DFT results

When the (110) surface of NbAu4Ag (P4/mmm) (4.1 Å film) is calculated with DFT (PBEsol) (remark: doubtful), the DOS near E_F (about ±0.2 eV) is 0.492 states/eV per atom. We ran optPBE-vdW on the (100) facet of Hg3 S1 Te2 (Imm2, no. 44) (11.2 Å thick film) and found that its surface energy γ is 0.23 J/m^2. We ran r2SCAN meta-GGA on the (010) facet of Ce2 Ni2 Sn1 (Immm, no. 71) (8.6 Å thick film) and found that its DOS near E_F (about ±0.2 eV) is 1.136 states/eV per atom, its spin polarization near E_F is 65.80 % and its highest spin magnetic moment among all atomic sites is 0.931 μ_B. When the (010) surface of Ba2GaSnAs (P21/m) (9.2 Å film) is calculated with r2SCAN meta-GGA, the mean distance to the closest neighbouring atom is 2.776 Å, the z_max − z_min of the slab's atomic positions is 7.119 Å and the shortest interatomic contact is 2.361 Å. We ran r2SCAN+SOC on VW3Rh8 (C2/m) (remark: doubtful: it includes the strain energy of another functional's geometry) and found that its alloy formation enthalpy from the I4/mmm parent compounds WRh2 and VRh2 is 2.278 meV atom⁻¹. When Ti3Ta2Ru4Co (P4mm) is calculated with PET-OMat-S (machine-learned potential), the bulk modulus K is 207 GPa. We ran HSE06 hybrid DFT on a Cl substitutional on O (site 2 of 5) in Cr2 H4 K2 Mg1 O10 (P-1, no. 2) (1 out of 20) and found that its computed largest energy gap near the Fermi level is 2.733 eV, its computed highest occupied to lowest unoccupied eigenvalue gap is 2.733 eV, its net spin magnetisation per cell is 1 μ_B and its highest spin magnetic moment among all atomic sites is 0.774 μ_B. We ran HSE06@PBE on the (001) surface of KHgSe (C2/m) (14.5 Å film) and found that its computed electronic band gap is 1.39 eV. We ran DFT (PBEsol) on Co4 Ga1 Mn2 V1 (Amm2, no. 38) (remark: doubtful: it relaxed to a cell whose proportions differ from the given one's by over 8%) and found that its mean atomic volume is 11.3 Å³ per atom. We ran DFT (PBEsol) on the (11-20) facet of Cr3 N1 (P6_322, no. 182) (9.2 Å thick film) and found that its surface energy γ is 3.28 J/m^2. We ran DFT (PBEsol) on ZrV3C4 (R-3m) and found that its C33 is 527.9 GPa, its C44 is 228.6 GPa, its Voigt-Reuss-Hill Poisson ratio ν_VRH is 0.224, its aggregate compressional wave velocity V_P is 9.476 km/s, its v_t (polycrystal) is 5.651 km/s and its Debye temperature from elastic constants is 874.4 K. When Al2 Ca1 Cu4 Hf1 (P-6m2, no. 187) is calculated with GAM, the DOS near E_F (about ±0.4 eV) is 0.438 states/eV per atom.